{"compound": "Li2TaNbO6", "space_group": "R3", "system": "at 300 K", "method": "r²SCAN", "median mean free path of heat-carrying phonons [nm]": 20, "median velocity of the phonons responsible for heat conduction [km s⁻¹]": 3.3, "median τph (heat carriers) [ps]": 5.6}